Relaxed structures from a DFT study of Cu substituting for Si at the coincidence interface of B20 CoSi(001) with Ti-terminated TiN(111)

They can include metastable forms and reference structures, such as a clean host or a free molecule. Learned potentials proposed many of the starting structures, and made any amorphous part.

A periodic cell (Co72CuN45Si71Ti60), relaxed in r2SCAN with the first 54 atoms held:
249
Lattice="8.7644 0 0 -4.3822 13.1466 0 -0.7296 0.1152 23.0593" pbc="T T T"
N 1.45 0.997 18.618
N 7.294 0.954 18.637
N 2.917 3.534 18.581
N 0.014 3.611 18.566
N 5.823 3.569 18.634
N -1.472 6.168 18.585
N 1.44 6.208 18.599
N 4.365 6.162 18.616
N 4.38 0.949 18.683
N -2.945 8.817 18.679
N -0.006 8.824 18.674
N 2.901 8.774 18.662
N -1.475 11.44 18.699
N -4.361 11.509 18.673
N 1.457 11.472 18.734
Ti 2.895 5.268 19.647
Ti -1.435 2.768 19.661
Ti -1.472 7.897 19.737
Ti 2.973 10.552 19.706
Ti 0.004 0.122 19.779
Ti 2.877 0.099 19.753
Ti 4.371 2.693 19.843
Ti 1.453 2.789 19.82
Ti 5.835 5.296 19.815
Ti -0.015 5.352 19.8
Ti 4.337 7.865 19.83
Ti -2.953 10.542 19.849
Ti 1.444 7.903 19.906
Ti -0.01 10.596 19.942
Ti 1.472 13.241 19.915
Co -0.924 4.048 21.729
Co 3.558 4.154 21.725
Si 2.731 1.835 21.796
Si -1.687 6.347 21.818
Si 2.69 6.474 21.803
Si 6.923 1.785 21.872
Co -0.784 8.612 21.863
Co 3.519 8.699 21.856
Co -0.718 12.825 21.891
Co 3.406 12.785 21.879
Si -1.666 10.73 22
Si 2.469 10.727 22.034
Si 1.313 4.169 22.196
Si -3.056 12.839 22.184
Si 5.69 4.057 22.405
Si -3.041 8.518 22.393
Co 0.435 1.923 22.494
Co 0.453 6.366 22.608
Co 4.849 6.366 22.59
Si 1.326 8.508 22.609
Co 4.795 1.92 22.721
Co -3.926 10.729 22.677
Si 1.307 12.811 22.71
Co 0.402 10.696 22.89
Co -1.032 5.249 0.847
Co 3.332 5.256 0.806
Co 3.309 0.835 0.855
Co 7.761 0.875 0.945
Si -0.13 3.1 0.882
Si 4.188 3.122 0.892
Si 4.247 7.511 0.936
Si -0.16 7.492 0.951
Co -1.063 9.609 0.975
Co 3.35 9.646 1.016
Si 4.252 11.865 1.024
Si -0.196 11.882 1.054
Si 1.209 0.91 1.699
Si 1.212 5.28 1.675
Si 5.586 5.288 1.671
Si 5.573 0.921 1.781
Co 2.079 3.04 1.767
Co 6.481 3.05 1.786
Co -2.302 7.43 1.811
Co 2.092 7.426 1.815
Si -3.18 9.677 1.774
Si 1.202 9.662 1.865
Co -2.309 11.817 1.876
Co 2.091 11.823 1.908
Co -0.11 3.973 3.044
Co 4.266 3.976 3.037
Si 3.38 1.737 3.123
Si 7.782 1.743 3.146
Si -0.988 6.1 3.107
Si 3.4 6.105 3.1
Co -0.127 8.335 3.118
Co 4.269 8.348 3.11
Co -0.123 12.752 3.143
Co 4.277 12.754 3.137
Si -0.999 10.493 3.198
Si 3.405 10.505 3.212
Si 2.021 3.919 3.908
Si 6.409 3.921 3.917
Co 1.156 1.778 4.005
Co 5.53 1.78 4.007
Co 1.148 6.157 3.978
Co 5.531 6.155 3.976
Si -2.356 8.299 3.966
Si 2.029 8.295 3.974
Si -2.368 12.687 3.995
Si 2.022 12.69 4.012
Co -3.229 10.544 4.057
Co 1.144 10.544 4.064
Co 3.339 5.235 5.238
Co 3.337 0.857 5.29
Co 7.731 0.863 5.3
Si -0.171 3.095 5.312
Si 4.212 3.095 5.297
Co -1.039 5.236 5.253
Si -0.17 7.476 5.343
Si 4.221 7.483 5.33
Co -1.05 9.621 5.329
Co 3.338 9.622 5.327
Si -0.177 11.858 5.387
Si 4.214 11.865 5.39
Si 1.195 5.285 6.11
Si 5.599 5.278 6.102
Si 1.191 0.899 6.171
Si 5.595 0.896 6.162
Co 2.072 3.038 6.16
Co 6.473 3.03 6.179
Co -2.31 7.436 6.195
Co 2.06 7.443 6.186
Si -3.18 9.676 6.2
Si 1.198 9.675 6.201
Co -2.315 11.804 6.263
Co 2.078 11.805 6.251
Co -0.119 3.971 7.428
Co 4.294 3.962 7.404
Si 3.382 6.114 7.439
Si 3.385 1.711 7.512
Si -1.004 6.106 7.54
Co -0.122 8.351 7.494
Co 4.269 8.356 7.487
Co -0.095 12.727 7.508
Co 4.265 12.74 7.528
Si 7.801 1.746 7.642
Si -0.998 10.493 7.627
Si 3.392 10.497 7.628
Si 1.973 3.875 8.277
Si 6.483 3.906 8.33
Co 1.107 6.162 8.339
Co 5.522 6.152 8.295
Co 1.167 1.766 8.39
Co 5.571 1.762 8.353
Si -2.345 8.278 8.368
Si 2.015 8.274 8.359
Si -2.397 12.662 8.407
Si 2.046 12.668 8.406
Co -3.253 10.529 8.493
Co 1.146 10.527 8.452
Co 3.301 5.212 9.469
Co 3.325 0.819 9.628
Si 4.244 3.093 9.623
Co -1.086 5.277 9.712
Co 7.711 0.755 9.818
Si 4.206 7.396 9.761
Co -1.017 9.543 9.77
Co 3.34 9.531 9.759
Si -0.172 11.845 9.949
Si -0.149 7.394 9.974
Si 4.219 11.735 10.163
Cu -0.12 3.075 10.302
Si 1.206 5.072 10.348
Si 5.354 5.183 10.334
Si 1.228 1.003 10.536
Si 5.451 0.954 10.469
Co 2.31 3.05 10.504
Co 6.254 3.109 10.522
Co -2.375 7.236 10.52
Co 2.089 7.241 10.508
Si 1.207 9.553 10.544
Si -3.183 9.45 10.554
Co -2.302 11.757 10.633
Co 1.971 11.841 10.634
Ti 4.394 2.708 12.418
Ti 2.911 5.336 12.405
Ti 2.906 0.1 12.489
Ti -0.031 5.399 12.495
Ti 4.362 8.03 12.463
Ti -1.508 8.064 12.528
Ti -0.01 10.633 12.542
Ti -4.393 13.151 12.522
Ti 1.441 2.701 12.604
Ti 7.298 2.684 12.598
Ti 5.896 5.382 12.648
Ti 1.45 8.029 12.627
Ti 2.903 10.578 12.561
Ti -2.948 10.665 12.707
Ti 1.488 13.166 12.693
N 4.38 4.463 13.627
N -0.012 1.792 13.724
N 2.927 1.835 13.673
N 5.833 1.834 13.721
N -1.444 4.432 13.685
N 1.453 4.495 13.658
N -0.024 7.12 13.683
N 2.919 7.105 13.686
N 5.826 7.158 13.701
N -1.478 9.768 13.737
N -0.019 12.368 13.716
N 4.359 9.723 13.761
N 1.449 9.764 13.777
N 2.932 12.319 13.784
N -2.925 12.4 13.765
Ti 1.449 0.959 14.928
Ti 4.364 0.968 14.935
Ti -0.017 3.604 14.914
Ti 2.937 3.606 14.857
Ti 5.827 3.574 14.892
Ti -1.464 6.213 14.896
Ti 1.46 6.207 14.864
Ti 4.358 6.212 14.871
Ti -2.934 8.847 14.945
Ti 2.917 8.843 14.945
Ti -0.027 8.86 14.938
Ti 7.318 0.948 14.951
Ti -1.442 11.492 14.956
Ti 1.438 11.46 14.963
Ti 4.357 11.488 14.988
N 1.467 2.716 16.15
N 4.373 2.708 16.148
N 2.917 5.341 16.126
N 5.828 5.343 16.144
N -0.007 5.35 16.143
N 7.292 2.71 16.155
N -1.475 7.966 16.182
N 1.443 7.972 16.185
N 4.369 7.962 16.175
N -2.925 10.593 16.219
N -0.013 10.591 16.224
N 2.909 10.582 16.214
N -4.386 13.224 16.2
N -1.456 13.221 16.194
N 1.442 13.218 16.208
Ti 0.008 1.828 17.403
Ti 2.917 1.832 17.414
Ti 5.825 1.817 17.419
Ti 1.442 4.446 17.353
Ti 4.392 4.443 17.397
Ti -1.481 4.472 17.402
Ti -0.003 7.087 17.416
Ti 2.906 7.091 17.417
Ti 5.818 7.08 17.424
Ti -2.932 12.33 17.427
Ti -1.467 9.727 17.484
Ti 1.436 9.721 17.484
Ti 4.374 9.71 17.469
Ti 0.006 12.332 17.505
Ti 2.906 12.359 17.47

A periodic cell (Co72CuN45Si71Ti60), relaxed in r2SCAN with the first 54 atoms held:
249
Lattice="8.7644 0 0 -4.3822 13.1466 0 -0.7296 0.1152 23.0593" pbc="T T T"
N 1.45 0.997 18.618
N 7.294 0.954 18.637
N 2.917 3.534 18.581
N 0.014 3.611 18.566
N 5.823 3.569 18.634
N -1.472 6.168 18.585
N 1.44 6.208 18.599
N 4.365 6.162 18.616
N 4.38 0.949 18.683
N -2.945 8.817 18.679
N -0.006 8.824 18.674
N 2.901 8.774 18.662
N -1.475 11.44 18.699
N -4.361 11.509 18.673
N 1.457 11.472 18.734
Ti 2.895 5.268 19.647
Ti -1.435 2.768 19.661
Ti -1.472 7.897 19.737
Ti 2.973 10.552 19.706
Ti 0.004 0.122 19.779
Ti 2.877 0.099 19.753
Ti 4.371 2.693 19.843
Ti 1.453 2.789 19.82
Ti 5.835 5.296 19.815
Ti -0.015 5.352 19.8
Ti 4.337 7.865 19.83
Ti -2.953 10.542 19.849
Ti 1.444 7.903 19.906
Ti -0.01 10.596 19.942
Ti 1.472 13.241 19.915
Co -0.924 4.048 21.729
Co 3.558 4.154 21.725
Si 2.731 1.835 21.796
Si -1.687 6.347 21.818
Si 2.69 6.474 21.803
Si 6.923 1.785 21.872
Co -0.784 8.612 21.863
Co 3.519 8.699 21.856
Co -0.718 12.825 21.891
Co 3.406 12.785 21.879
Si -1.666 10.73 22
Si 2.469 10.727 22.034
Si 1.313 4.169 22.196
Si -3.056 12.839 22.184
Si 5.69 4.057 22.405
Si -3.041 8.518 22.393
Co 0.435 1.923 22.494
Co 0.453 6.366 22.608
Co 4.849 6.366 22.59
Si 1.326 8.508 22.609
Co 4.795 1.92 22.721
Co -3.926 10.729 22.677
Si 1.307 12.811 22.71
Co 0.402 10.696 22.89
Co -1.031 5.257 0.847
Co 3.334 5.264 0.806
Co 3.31 0.841 0.856
Co 7.762 0.881 0.945
Si -0.129 3.107 0.881
Si 4.19 3.129 0.89
Si 4.251 7.521 0.936
Si -0.156 7.501 0.952
Co -1.061 9.617 0.977
Co 3.353 9.653 1.017
Si 4.255 11.873 1.025
Si -0.194 11.889 1.055
Si 1.21 0.922 1.698
Si 1.215 5.294 1.675
Si 5.589 5.302 1.67
Si 5.575 0.932 1.781
Co 2.081 3.053 1.765
Co 6.482 3.063 1.784
Co -2.299 7.445 1.812
Co 2.095 7.442 1.816
Si -3.176 9.691 1.776
Si 1.207 9.676 1.868
Co -2.307 11.831 1.878
Co 2.093 11.836 1.909
Co -0.109 3.99 3.04
Co 4.267 3.993 3.032
Si 3.38 1.754 3.122
Si 7.785 1.76 3.143
Si -0.983 6.119 3.106
Si 3.406 6.126 3.097
Co -0.122 8.354 3.119
Co 4.276 8.368 3.111
Co -0.122 12.77 3.144
Co 4.279 12.772 3.138
Si -0.994 10.513 3.2
Si 3.412 10.524 3.214
Si 2.023 3.942 3.903
Si 6.412 3.946 3.911
Co 1.157 1.802 4.003
Co 5.53 1.801 4.002
Co 1.153 6.183 3.973
Co 5.536 6.182 3.972
Si -2.347 8.322 3.97
Si 2.038 8.322 3.975
Si -2.365 12.711 3.997
Si 2.025 12.713 4.012
Co -3.222 10.568 4.062
Co 1.15 10.571 4.065
Co 3.342 5.264 5.231
Co 3.335 0.887 5.295
Co 7.733 0.89 5.3
Si -0.171 3.126 5.306
Si 4.207 3.122 5.285
Co -1.034 5.267 5.251
Si -0.16 7.506 5.345
Si 4.24 7.518 5.337
Co -1.042 9.651 5.332
Co 3.353 9.652 5.333
Si -0.17 11.889 5.394
Si 4.224 11.894 5.396
Si 1.2 5.321 6.102
Si 5.605 5.31 6.091
Si 1.189 0.937 6.177
Si 5.59 0.929 6.16
Co 2.066 3.065 6.16
Co 6.467 3.06 6.159
Co -2.294 7.465 6.208
Co 2.078 7.49 6.185
Si -3.157 9.711 6.215
Si 1.215 9.717 6.204
Co -2.306 11.847 6.269
Co 2.085 11.848 6.259
Co -0.125 4.004 7.428
Co 4.282 3.991 7.389
Si 3.401 6.156 7.428
Si 3.377 1.758 7.519
Co -0.1 8.396 7.479
Co 4.312 8.397 7.499
Co -0.095 12.779 7.514
Co 4.268 12.788 7.532
Si 7.777 1.765 7.607
Si -0.968 6.162 7.576
Si -0.987 10.535 7.633
Si 3.405 10.536 7.622
Si 1.981 3.953 8.25
Si 6.438 3.95 8.275
Co 1.17 6.197 8.283
Co 5.539 6.164 8.281
Co 5.564 1.803 8.361
Si -2.255 8.281 8.432
Si 2.006 8.313 8.383
Co 1.157 10.58 8.448
Si -2.39 12.715 8.408
Si 2.06 12.724 8.421
Co 1.11 1.856 8.453
Co -3.245 10.587 8.495
Co 3.318 5.239 9.461
Co 3.318 0.892 9.644
Si 4.2 3.124 9.654
Co -1.058 5.178 9.687
Si 4.28 7.454 9.719
Co 3.376 9.597 9.731
Co -1.027 9.717 9.789
Co 7.721 0.877 9.876
Si -0.169 11.903 9.952
Si -0.147 3.125 10.183
Cu -0.092 7.446 10.192
Si 4.219 11.779 10.157
Si 5.358 5.189 10.325
Si 1.23 5.329 10.339
Si 5.444 0.999 10.491
Co 6.302 3.142 10.495
Co 2.17 3.165 10.488
Co -2.418 7.204 10.541
Co 2.286 7.343 10.526
Si -3.16 9.458 10.541
Si 1.208 9.534 10.515
Si 1.255 0.976 10.566
Co -2.313 11.814 10.642
Co 1.983 11.88 10.624
Ti 4.392 2.68 12.449
Ti 2.908 5.319 12.41
Ti 4.367 8.007 12.444
Ti 2.908 0.086 12.514
Ti -0.041 5.349 12.492
Ti -1.51 8.037 12.524
Ti -0.008 10.627 12.53
Ti 2.901 10.571 12.546
Ti -4.391 13.141 12.535
Ti 1.418 2.674 12.614
Ti 7.305 2.655 12.583
Ti 1.448 8.012 12.614
Ti 5.893 5.361 12.65
Ti -2.943 10.653 12.697
Ti 1.486 13.153 12.696
N 4.377 4.448 13.631
N -0.016 1.778 13.744
N 2.924 1.824 13.679
N 5.833 1.817 13.728
N -1.447 4.414 13.689
N 1.448 4.477 13.661
N -0.028 7.085 13.672
N 2.917 7.086 13.677
N 5.823 7.137 13.701
N 4.358 9.711 13.747
N -1.475 9.755 13.728
N -0.018 12.351 13.724
N 1.452 9.749 13.761
N 2.93 12.306 13.785
N -2.925 12.385 13.773
Ti 1.457 0.948 14.937
Ti 4.365 0.958 14.944
Ti -0.022 3.594 14.927
Ti 2.933 3.591 14.858
Ti 5.825 3.56 14.889
Ti -1.468 6.205 14.901
Ti 1.456 6.197 14.863
Ti 4.356 6.201 14.872
Ti -2.934 8.833 14.934
Ti -0.024 8.845 14.926
Ti 2.915 8.826 14.93
Ti 7.309 0.937 14.958
Ti 1.44 11.441 14.957
Ti -1.445 11.476 14.958
Ti 4.359 11.474 14.986
N -0.008 5.344 16.144
N 2.915 5.334 16.126
N 5.826 5.336 16.146
N 1.465 2.709 16.155
N 4.372 2.701 16.151
N 7.289 2.701 16.159
N -1.476 7.959 16.177
N 1.443 7.965 16.178
N 4.368 7.956 16.17
N -2.925 10.584 16.216
N -0.012 10.58 16.221
N 2.909 10.572 16.21
N -4.388 13.216 16.201
N -1.457 13.211 16.199
N 1.442 13.207 16.211
Ti 0.008 1.824 17.406
Ti 2.916 1.83 17.418
Ti 5.825 1.815 17.422
Ti 1.443 4.444 17.353
Ti 4.391 4.441 17.398
Ti -1.482 4.469 17.402
Ti -0.003 7.082 17.413
Ti 2.905 7.089 17.416
Ti 5.817 7.077 17.423
Ti -2.932 12.324 17.429
Ti -1.467 9.722 17.482
Ti 1.436 9.717 17.481
Ti 4.373 9.706 17.465
Ti 0.005 12.328 17.504
Ti 2.905 12.355 17.472

A periodic cell (Co72CuN45Si71Ti60), relaxed in r2SCAN with the first 54 atoms held:
249
Lattice="8.7644 0 0 -4.3822 13.1466 0 -0.7296 0.1152 23.0593" pbc="T T T"
N 1.45 0.997 18.618
N 7.294 0.954 18.637
N 2.917 3.534 18.581
N 0.014 3.611 18.566
N 5.823 3.569 18.634
N -1.472 6.168 18.585
N 1.44 6.208 18.599
N 4.365 6.162 18.616
N 4.38 0.949 18.683
N -2.945 8.817 18.679
N -0.006 8.824 18.674
N 2.901 8.774 18.662
N -1.475 11.44 18.699
N -4.361 11.509 18.673
N 1.457 11.472 18.734
Ti 2.895 5.268 19.647
Ti -1.435 2.768 19.661
Ti -1.472 7.897 19.737
Ti 2.973 10.552 19.706
Ti 0.004 0.122 19.779
Ti 2.877 0.099 19.753
Ti 4.371 2.693 19.843
Ti 1.453 2.789 19.82
Ti 5.835 5.296 19.815
Ti -0.015 5.352 19.8
Ti 4.337 7.865 19.83
Ti -2.953 10.542 19.849
Ti 1.444 7.903 19.906
Ti -0.01 10.596 19.942
Ti 1.472 13.241 19.915
Co -0.924 4.048 21.729
Co 3.558 4.154 21.725
Si 2.731 1.835 21.796
Si -1.687 6.347 21.818
Si 2.69 6.474 21.803
Si 6.923 1.785 21.872
Co -0.784 8.612 21.863
Co 3.519 8.699 21.856
Co -0.718 12.825 21.891
Co 3.406 12.785 21.879
Si -1.666 10.73 22
Si 2.469 10.727 22.034
Si 1.313 4.169 22.196
Si -3.056 12.839 22.184
Si 5.69 4.057 22.405
Si -3.041 8.518 22.393
Co 0.435 1.923 22.494
Co 0.453 6.366 22.608
Co 4.849 6.366 22.59
Si 1.326 8.508 22.609
Co 4.795 1.92 22.721
Co -3.926 10.729 22.677
Si 1.307 12.811 22.71
Co 0.402 10.696 22.89
Co -1.033 5.253 0.845
Co 3.331 5.259 0.803
Co 3.309 0.836 0.856
Co 7.762 0.877 0.945
Si -0.13 3.102 0.88
Si 4.188 3.124 0.89
Si -0.158 7.498 0.949
Si 4.249 7.518 0.933
Co -1.063 9.615 0.976
Co 3.351 9.652 1.016
Si 4.256 11.869 1.026
Si -0.196 11.885 1.057
Si 1.21 0.914 1.7
Si 1.212 5.287 1.672
Si 5.586 5.294 1.667
Si 5.573 0.925 1.782
Co 2.079 3.044 1.764
Co 6.481 3.054 1.782
Co -2.3 7.441 1.808
Co 2.094 7.437 1.81
Si -3.177 9.687 1.779
Si 1.205 9.673 1.866
Co -2.308 11.822 1.883
Co 2.094 11.831 1.91
Co -0.111 3.98 3.037
Co 4.262 3.983 3.03
Si 3.377 1.742 3.123
Si 7.784 1.75 3.144
Si -0.987 6.111 3.099
Si 3.398 6.115 3.092
Co -0.124 8.348 3.113
Co 4.272 8.361 3.104
Co -0.123 12.76 3.147
Co 4.282 12.762 3.142
Si -0.999 10.503 3.208
Si 3.417 10.518 3.215
Si 2.016 3.93 3.901
Si 6.407 3.93 3.907
Co 1.156 1.79 4.006
Co 5.528 1.789 4.004
Co 1.147 6.175 3.965
Co 5.525 6.159 3.956
Si -2.352 8.311 3.965
Si 2.033 8.313 3.967
Si -2.365 12.691 4.007
Si 2.024 12.703 4.014
Co -3.22 10.548 4.084
Co 1.148 10.566 4.062
Co 3.326 5.246 5.223
Co -1.041 5.25 5.232
Co 3.334 0.87 5.298
Co 7.734 0.877 5.3
Si -0.173 3.118 5.31
Si 4.201 3.108 5.282
Si -0.171 7.492 5.343
Si 4.226 7.505 5.319
Co -1.04 9.636 5.34
Co 3.335 9.644 5.324
Si -0.176 11.868 5.407
Si 4.226 11.874 5.403
Si 1.18 5.315 6.098
Si 5.593 5.288 6.078
Co -2.322 7.416 6.117
Si 1.194 0.926 6.175
Si 5.588 0.917 6.163
Co 6.465 3.048 6.161
Co 2.062 3.056 6.161
Co 2.069 7.452 6.165
Si 1.214 9.72 6.199
Si -3.14 9.655 6.273
Co -2.3 11.817 6.287
Co 2.08 11.843 6.263
Co -0.131 4.021 7.428
Co 4.266 3.976 7.383
Si 3.394 6.142 7.426
Si 3.381 1.745 7.518
Co -0.025 8.393 7.47
Co 4.197 8.374 7.454
Co -0.097 12.763 7.52
Co 4.27 12.791 7.517
Si 7.784 1.768 7.604
Si -1.034 6.216 7.574
Si 3.405 10.534 7.62
Si -1.024 10.459 7.699
Si 1.978 3.942 8.247
Si 6.444 3.955 8.275
Co 5.508 6.087 8.274
Co 1.125 6.213 8.323
Si 2.054 8.33 8.346
Co 1.116 1.844 8.448
Co 5.572 1.798 8.357
Cu -2.309 8.357 8.382
Si -2.378 12.72 8.407
Si 2.065 12.723 8.421
Co 1.162 10.582 8.466
Co -3.285 10.662 8.52
Co 3.321 5.229 9.464
Co 3.342 0.883 9.645
Si 4.223 3.117 9.644
Co -0.999 5.204 9.697
Si 4.314 7.44 9.689
Co 3.411 9.573 9.749
Co 7.746 0.875 9.864
Si -0.129 7.462 9.919
Co -0.905 9.654 9.918
Si -0.138 11.899 9.965
Si -0.131 3.105 10.184
Si 4.249 11.763 10.201
Si 5.377 5.186 10.326
Si 1.259 5.234 10.359
Si 5.472 1.007 10.49
Co 2.2 3.121 10.478
Co 6.327 3.148 10.487
Co 2.18 7.336 10.476
Si -3.103 9.41 10.486
Si 1.273 0.96 10.564
Co -2.291 7.153 10.591
Si 1.297 9.599 10.55
Co 2.018 11.91 10.639
Co -2.273 11.807 10.653
Ti 4.391 2.69 12.443
Ti 2.909 5.326 12.418
Ti 4.371 8.021 12.438
Ti 2.913 0.09 12.52
Ti -0.041 5.369 12.5
Ti -1.506 8.052 12.539
Ti -0.001 10.629 12.532
Ti -4.392 13.144 12.535
Ti 1.417 2.679 12.608
Ti 7.308 2.658 12.584
Ti 1.454 8.027 12.613
Ti 2.908 10.582 12.568
Ti 5.896 5.374 12.653
Ti -2.937 10.653 12.668
Ti 1.486 13.162 12.702
N 4.379 4.454 13.632
N -0.014 1.784 13.742
N 2.924 1.831 13.678
N 5.833 1.825 13.729
N -1.446 4.418 13.687
N 1.448 4.484 13.661
N -0.024 7.101 13.671
N 2.917 7.097 13.671
N 5.822 7.149 13.705
N 4.366 9.717 13.743
N -1.474 9.768 13.734
N -0.017 12.356 13.728
N 1.453 9.755 13.777
N 2.931 12.313 13.792
N -2.924 12.383 13.768
Ti 1.456 0.955 14.936
Ti 4.365 0.964 14.946
Ti -0.019 3.6 14.925
Ti 2.933 3.595 14.856
Ti 5.827 3.565 14.889
Ti -1.469 6.213 14.903
Ti 1.457 6.205 14.864
Ti 4.355 6.208 14.871
Ti -2.938 8.844 14.938
Ti 2.919 8.831 14.931
Ti -0.021 8.851 14.935
Ti 7.311 0.941 14.959
Ti 1.439 11.45 14.964
Ti -1.445 11.482 14.957
Ti 4.363 11.477 14.985
N -0.008 5.348 16.145
N 2.915 5.338 16.125
N 5.827 5.339 16.144
N 1.466 2.712 16.153
N 4.372 2.706 16.15
N 7.29 2.705 16.158
N -1.475 7.964 16.178
N 1.445 7.968 16.179
N 4.369 7.959 16.171
N -2.925 10.587 16.216
N -0.013 10.585 16.224
N 2.911 10.576 16.211
N -4.386 13.218 16.201
N -1.456 13.215 16.199
N 1.442 13.212 16.213
Ti 0.008 1.826 17.406
Ti 2.916 1.831 17.417
Ti 5.825 1.816 17.422
Ti 1.443 4.445 17.354
Ti 4.392 4.443 17.398
Ti -1.482 4.471 17.402
Ti -0.003 7.083 17.415
Ti 2.905 7.091 17.414
Ti 5.817 7.078 17.422
Ti -2.932 12.326 17.428
Ti -1.467 9.723 17.482
Ti 1.437 9.718 17.482
Ti 4.374 9.707 17.466
Ti 0.006 12.33 17.506
Ti 2.906 12.357 17.473
